DFT results

Mg2AgGaSe2S2 [Fmm2, #42] by r2SCAN+rVV10 => formation energy per atom -1.1 eV/atom